Cs2Hg2Sb2SeS5 (Cm) by HSE06@PBE => calculated bandgap 1.84 eV
zincblende InP (F-43m), ε_[110] = -1%, uniaxial by PBE => calculated bandgap 0.63 eV; vs experiment: InP (F-43m): band gap 1.3 eV (p-type)
ordered AlAs0.25P0.75 (P-43m), +1.5% (111) biaxial strain by PBE0 => calculated bandgap 2.58 eV
B4 MgS, +0.8% (0001) biaxial strain by PBEsol => calculated bandgap 3.22 eV
Sr2Ta2O7 (Fd-3m) by HSE06@PBE => calculated bandgap 3.54 eV; vs experiment: Sr2Ta2O7 (Cmcm): band gap 4.55 eV (powder)
TaNbO5 (Pm), +2% uniaxial strain along [001] by GW (G0W0 from PBE) => calculated bandgap 3.49 eV
In3GaSe2S2 (P3m1) by PBE+D3 => calculated bandgap 0.51 eV
As2Se3, two-dimensional crystal by PBE+D3 => calculated bandgap 1.65 eV
ordered Mg0.5Zn0.5O (Pmm2) by GLLB-SC => calculated bandgap 4.07 eV; vs experiment: Mg0.5Zn0.5O (alloy): band gap 4.5 eV (film)
WSe2, two-dimensional crystal by HSE06 => calculated bandgap 2.01 eV
ordered Hf0.5Ti0.5O2 (P-4m2) by GW (G0W0 from LDA) => calculated bandgap 4.00 eV; vs experiment: Hf0.5Ti0.5O2 (orthorhombic, Pbcn): optical gap 3.42 eV (film, annealed, indirect allowed transition, XPS Hf:Ti 0.38:0.62, optical absorption)
Al2SSe2 (P3m1), under 3 GPa pressure by r2SCAN+rVV10 => calculated bandgap 0.69 eV